HfZrTiN (#8), periodic 1/1 multilayer
functional: SevenNet-0 (machine-learned potential)
G_VRH: 35.13 GPa
Hill-averaged Young's modulus: 96.09 GPa
highest phonon frequency at q = 0 for the cell used in the calculation: 520.9 1/cm
ν_H: 0.367
longitudinal wave velocity of the polycrystalline aggregate: 4.520 km/s
v_t (polycrystal): 2.069 km/s

U₂BiSbTe₂ (#115), periodic 1/1 multilayer
functional: MACE-MPA-0 (machine-learned potential)
G_VRH: 31.91 GPa
Hill-averaged Young's modulus: 81.02 GPa
highest phonon frequency at q = 0 for the cell used in the calculation: 122.0 1/cm
ν_H: 0.270

VCrPt₂ (#123), periodic 1/1 multilayer
functional: MACE-MPA-0 (machine-learned potential)
G_VRH: 117.5 GPa
Hill-averaged Young's modulus: 292.4 GPa
elastic stiffness c11: 349.5 GPa
elastic stiffness c12: 75.60 GPa
elastic stiffness c13: 128.8 GPa
elastic stiffness c33: 355.3 GPa

AgInSTe (#160)
functional: MACE-MPA-0 (machine-learned potential)
G_VRH: 7.67 GPa
Hill-averaged Young's modulus: 21.71 GPa
elastic stiffness c11: 54.65 GPa
elastic stiffness c12: 40.67 GPa
elastic stiffness c13: 33.70 GPa
elastic stiffness c33: 58.79 GPa

Hf4Os2Al3In3 (P-6m2), 1 + 1 superlattice
functional: PET-OMAD-S (machine-learned potential)
G_VRH: 65.78 GPa
Hill-averaged Young's modulus: 171.0 GPa
highest phonon frequency at q = 0 for the cell used in the calculation: 429.5 1/cm
ν_H: 0.300
longitudinal wave velocity of the polycrystalline aggregate: 4.449 km/s
v_t (polycrystal): 2.379 km/s

BaCaCu2AsSb (Pmma), 1 + 1 superlattice
functional: PET-OMat-S (machine-learned potential)
G_VRH: 30.21 GPa
Hill-averaged Young's modulus: 75.55 GPa
highest phonon frequency at q = 0 for the cell used in the calculation: 227.0 1/cm
ν_H: 0.250
longitudinal wave velocity of the polycrystalline aggregate: 4.058 km/s
v_t (polycrystal): 2.342 km/s

MgAs₂ (#98)
functional: HSE06
G_VRH: 20.29 GPa
Hill-averaged Young's modulus: 52.43 GPa
elastic stiffness c11: 50.94 GPa
elastic stiffness c12: 37.35 GPa
elastic stiffness c13: 29.65 GPa
elastic stiffness c33: 89.28 GPa

BaSrAu₂P₂ (#119), periodic 1/1 multilayer
functional: SevenNet-l3i5 (machine-learned potential)
G_VRH: 17.59 GPa
Hill-averaged Young's modulus: 47.43 GPa
elastic stiffness c11: 77.90 GPa
elastic stiffness c12: 30.78 GPa
elastic stiffness c13: 42.75 GPa
elastic stiffness c33: 84.01 GPa